DFT results

α-Al, diffusion of the Pt(Al)-v(Al) complex, path: the lowest for long-range travel
functional: r²SCAN
remark: the same calculation in PBEsol missed its lab check
volume of migration, defined as +∂Em/∂p: 8.0 Å3
biaxial strain sensitivity of the activation energy for migration, (111) plane, tension positive, signed minimum over orientations: -78 meV/%
maximum ∂Em/∂ε_biax over orientations, (111) plane, tensile strain positive: -31 meV/%
lower limit over orientations of the slope of hopping barrier versus tensile strain, uniaxial loading along [100]: -46 meV/%
maximum strain derivative of the migration barrier over orientations, uniaxial stress along [100] (tensile strain positive): -1 meV/%

hexagonal La2O3, diffusion of the N(O)-v(O) complex, path: the lowest for long-range travel within one plane, charge -1
functional: DD-r2SCAN
remark: a rival form or path lies close; not checked against measurements
volume of migration, defined as +∂Em/∂p: 3.8 Å3
∂Em/∂ε_biax in the (001) plane, tensile strain positive: 30 meV/%
lower limit over orientations of the slope of hopping barrier versus tensile strain, uniaxial loading along [100]: -4 meV/%
maximum strain derivative of the migration barrier over orientations, uniaxial stress along [100] (tensile strain positive): 25 meV/%

monoclinic ZrO2, gallium diffusing interstitially, path: the lowest for long-range travel along one line, charge +1
functional: HSE06
remark: a rival form or path lies close; not checked against measurements
volume of migration, defined as +∂Em/∂p: 8.5 Å3
∂Em/∂ε_biax in the (001) plane, tensile strain positive: 46 meV/%
strain sensitivity of the diffusion (migration) barrier, ∂Em/∂ε, uniaxial stress along [100], tension positive: 75 meV/%

Mo [Im-3m], Mo migration by the vacancy mechanism, path: a nearest-neighbour hop
functional: r²SCAN
remark: the same calculation in PBEsol missed its lab check
volume of migration, defined as +∂Em/∂p: 0.2 Å3
biaxial strain sensitivity of the activation energy for migration, (110) plane, tension positive, signed minimum over orientations: -45 meV/%
maximum ∂Em/∂ε_biax over orientations, (110) plane, tensile strain positive: 39 meV/%
strain sensitivity of the diffusion (migration) barrier, ∂Em/∂ε, uniaxial stress along [100], tension positive: -1 meV/%